Computed values

hexagonal La2O3 (P-3m1), Y on La's site next to Y on La's site, charge -1, spin 1/2, about C1 symmetry, nucleus: La with 7 O at 2.35 to 2.89 Å, with the most spin
functional: hybrid DFT (HSE06)
remark: the defect's images may have set the spin's place; the isotropic part lacks core polarization
lanthanum-139 principal hyperfine constant closest to zero: 5.36 MHz
¹³⁹La A-tensor principal component (intermediate in magnitude): -11.1 MHz
¹³⁹La A-tensor principal component (largest in magnitude): -13.7 MHz